First-principles data

Q: What does PET-OMat-S (machine-learned potential) give for monoclinic Ca₃Zn₂As₄ (C2/m)?
A: The Voigt–Reuss–Hill shear modulus is 28.22 GPa, the polycrystalline Young's modulus (Hill) is 71.44 GPa, the Poisson's ratio (Voigt–Reuss–Hill average) is 0.266, the polycrystalline P-wave velocity is 4.443 km s⁻¹, the transverse wave speed c_T in a polycrystalline solid is 2.509 km s⁻¹ and the θ_D from elastic constants is 293.6 K.

Q: What does PET-OMat-S (machine-learned potential) give for cubic ordered NbTiRuAl₀.₇₅Ga₀.₂₅ (P4̄3m)?
A: The polycrystalline P-wave velocity is 5.768 km s⁻¹, the transverse wave speed c_T in a polycrystalline solid is 2.823 km s⁻¹ and the θ_D from elastic constants is 376.4 K.